According to r2SCAN+rVV10, the (0001) face of thallium scandium telluride TlScTe2 (#166) has an ionization energy of 3.6 eV.
At the HSE level, Cd4B6O13 (#217) shows a calculated band gap of 4.2 eV.